Calculated properties

DFT-HSE06 gives interstitial H near the a-HfO2/a-Al2O3 interface (z = 5.8 Å into a-HfO2 (z = 0 at interface 1), nearest bonded atoms 1 O at q = +1 and 3 Hf at q = -1, εF = ε_VBM of a-HfO2, μ set by molecular H2) (remark: one site in one model; the H stays a proton, with its electrons on the stack's own atoms; not checked against measurements) a formation energy of the defect with charge q = 0 of 1.42 eV.
HSE06 (relaxed in HSE06) predicts that Cl interstitial in amorphous In-Ga-O (In:Ga = 3:1) (at a site where it rests at charge -1 as a chloride ion, with Cl bonded to In at 2.63 Å, In at 2.63 Å, In at 2.75 Å, In at 2.85 Å, Fermi level at the conduction band minimum, against ½Cl2) (remark: a learned potential made the glass; not checked against measurements; one site in one model; includes a lasting rearrangement of the glass) has a formation energy at charge -1 of 0.04 eV.
r²SCAN+rVV10//rev-vdW-DF2 predicts that Rh(cod)Cp adsorbed on Rh(211) precovered with 11.2 H per nm² (1.78 nm² cell, cod: 1,5-cyclooctadiene) (remark: the same calculation in rev-vdW-DF2 missed its lab check on clean surfaces; the slab's lower magnetic state isn't used) has a formation energy (against Rh(cod)Cp(g)) of -3.03 eV and a change in adsorption energy relative to the clean surface (positive = weaker binding) of 0.74 eV.
RPBE//rev-vdW-DF2 gives NH2 on the (0001) surface of ruthenium precovered with 6.9 CH3 species per nm² (slab area 1.02 × 10⁻¹⁴ cm² per cell) (remark: the same calculation in rev-vdW-DF2 missed its lab check on clean surfaces) a formation energy w.r.t. NH3(g) + H2(g) of 0.44 eV and a change in adsorption energy relative to the clean surface (positive = weaker binding) of 0.62 eV.
rev-vdW-DF2 predicts that Al(CH3)2 coadsorbed with a pre-existing acetylacetonate adlayer (2.5 acac per nm²) on an Al/Sc-terminated Al3Sc(111) slab (2.03 nm² cell, acac: acetylacetonate) (remark: this method missed its lab check on clean surfaces) has a formation energy relative to Al(s), CH4(g) and H2(g) of 0.07 eV.
HISS predicts that a Si vacancy near the interface of Al2O3 on the (0001) face of 4H-SiC (4.0 Å into the 4H-SiC from interface 2, the C face, (000-1), of 4H-SiC against Al2O3, at a site bonded to 4 C, Fermi level at the VBM of 4H-SiC, against Si) (remark: one site in one model; the defect moves or rebonds away from this site; includes a wider rearrangement of the stack; involves a charge that breaks a bond of the interface's own; not checked against measurements) has a formation energy of the defect with charge q = 0 of 7.47 eV.
RPBE//rev-vdW-DF2 gives CH3CH(CH2)NC(CH3)NCH(CH3)CH3_ad on the mixed Co–Si termination of CoSi(100) already covered by Si adatoms at an areal density of 15.4 nm⁻² (slab area 1.56 × 10⁻¹⁴ cm² per cell) (remark: the same calculation in rev-vdW-DF2 missed its lab check on clean surfaces; the surface itself rearranges; the layer rearranges into a lower form than its reference; an adsorbed state may be short-lived; the layer is metastable) a formation energy (gas-phase references: CH4, NH3, H2) of 8.24 eV and a change in adsorption energy relative to the clean surface (positive = weaker binding) of -0.09 eV.
DFT-HSE06 gives an O vacancy near the interface of amorphous Y2O3 on amorphous SiO2 (1.3 Å into the amorphous Y2O3 from interface 1, at a site bonded to 4 Y, Fermi level at the VBM of amorphous Y2O3, against O2 molecules) (remark: one site in one model; not converged with the cell's size; a lower structure may be missing; not checked against measurements) a formation energy of the defect with charge q = +2 of -1.26 eV.
r²SCAN+rVV10//rev-vdW-DF2 gives AlH(N(CH3)2) adsorbed at the Al/Ru-terminated (110) face of RuAl (remark: the same calculation in rev-vdW-DF2 missed its lab check; the slab's lower magnetic state isn't used) a ΔEf [Al(s), CH4(g), NH3(g), H2(g) reference] of -0.74 eV.
RPBE//rev-vdW-DF2 predicts that adsorbed SiHI2 on the Si-terminated CoSi2(111) slab with a preadsorbed iPr-amd coverage of 1.3 nm⁻² (1.49 nm² cell, iPr-amd: N,N'-diisopropylacetamidinate) (remark: the same calculation in rev-vdW-DF2 missed its lab check on clean surfaces) has a formation energy (gas-phase references: HI, SiH4, H2) of -0.59 eV.
r²SCAN+rVV10 predicts that S on O's site near the interface of amorphous HfO2 on monolayer MoS2 (0.9 Å into the amorphous HfO2 from interface 2, at a site bonded to 3 Hf, Fermi level at the VBM of monolayer MoS2, against orthorhombic S8 and O2 molecules) (remark: one site in one model; a nearby site is lower; a lower state of another sort isn't counted; includes a wider rearrangement of the stack; not checked against measurements) has a formation energy of the defect with charge q = +2 of 0.37 eV.
DFT-HSE06 gives Mg on Al's site near the interface of amorphous Al2O3 on amorphous InGa3Zn2O8 (0.0 Å into the amorphous InGa3Zn2O8 from interface 1, at a site bonded to 5 O, Fermi level at the VBM of amorphous InGa3Zn2O8, against hcp Mg and fcc Al) (remark: one site in one model; a hybrid's energy for a metal is a doubtful reference; not checked against measurements) a formation energy of the defect with charge q = +1 of 2.97 eV, a formation energy of the defect with charge q = 0 of 4.10 eV and a formation energy of the defect with charge q = -1 of 4.85 eV.